Simulation summary

- AlN, yttrium–boron defect pair (YAl–BAl), charge -1, spin 1/2, about Cs symmetry, nucleus: Al with 4 N at 1.88 to 1.92 Å and 1 B at 2.39 Å, 2.39 Å from the atom with the most spin, mean of 2 alike: PBEsol on HSE06 geometries (remark: the sign means little, as η is near 1) ²⁷Al C$_{Q}$ 1.94 MHz